Simulation summary

Calculations on hexagonal Sr3Rh4Al12 (space group P63/mmc, no. 194) with r2SCAN yield a cell volume per atom of 17.6 Å³/atom.
With r2SCAN, we obtain for monoclinic V3FeAs4 (space group Pm, no. 6) a cell volume per atom of 15.9 Å³/atom.
Calculations on RaCdP2O7 (space group P-1) with r2SCAN yield a cell volume per atom of 14.1 Å³/atom.
Calculations on monoclinic Mn2(SO4)3 (space group C2/c, no. 15) with r²SCAN+U yield a cell volume per atom of 12.5 Å³/atom.
Calculations on hexagonal ErSi2 (space group P6/mmm, no. 191) with r2SCAN yield a cell volume per atom of 18.5 Å³/atom.
With r2SCAN, we obtain for monoclinic Mg8IrCu2 (space group C2/m, no. 12) a cell volume per atom of 18.1 Å³/atom.
With r2SCAN, we obtain for tetragonal VMoCo6 (space group P4/mmm, no. 123) a cell volume per atom of 11.0 Å³/atom.
Calculations on monoclinic AgSeO3 (space group P21/m, no. 11) with r²SCAN+rVV10 yield a cell volume per atom of 14.1 Å³/atom.
With r2SCAN, we obtain for Sr2YInS5 (space group Cmc21) a cell volume per atom of 24.5 Å³/atom.
With r²SCAN+rVV10, we obtain for monoclinic RbHS3 (space group P21, no. 4) a cell volume per atom of 24.1 Å³/atom.
Calculations on tetragonal AcTh2GeN5 (space group I4/mcm, no. 140) with r2SCAN yield a cell volume per atom of 15.1 Å³/atom.
Calculations on orthorhombic TiMo (space group Pmmn, no. 59) with r2SCAN yield a cell volume per atom of 16.1 Å³/atom.
Calculations on trigonal Sc4Mg3In2 (space group P-3m1, no. 164) with r2SCAN yield a cell volume per atom of 22.9 Å³/atom.
With r²SCAN+rVV10, we obtain for MnONH (space group R3m) a cell volume per atom of 8.7 Å³/atom.
Calculations on tetragonal Y2Ni3CuSi4 (space group P-4m2, no. 115) with r2SCAN yield a cell volume per atom of 14.8 Å³/atom.
Calculations on tetragonal Zn2CoO4 (space group P4122, no. 91) with r²SCAN+U yield a cell volume per atom of 10.1 Å³/atom.
Calculations on CeCd2MnO6 (space group P21/c) with r²SCAN+U yield a cell volume per atom of 12.2 Å³/atom.
With r2SCAN, we obtain for Na2CrPuSe4 (space group P2/m) a cell volume per atom of 23.9 Å³/atom.
Calculations on RbHgRu2O8 (space group C2/m) with r2SCAN yield a cell volume per atom of 16.3 Å³/atom.
Calculations on Ba2ZnSn2 (space group C2/m) with r2SCAN yield a cell volume per atom of 33.3 Å³/atom.
Calculations on Li4PdZrO6 (space group C2) with r2SCAN yield a cell volume per atom of 9.6 Å³/atom.
With r²SCAN+rVV10, we obtain for C16H20O3 (space group P-1) a cell volume per atom of 8.4 Å³/atom.
With r2SCAN, we obtain for orthorhombic MnFeP2 (space group Pmn21, no. 31) a cell volume per atom of 12.1 Å³/atom.
With r²SCAN+rVV10, we obtain for triclinic C9H18Cl4N3O2P3 (space group P-1, no. 2) a cell volume per atom of 11.1 Å³/atom.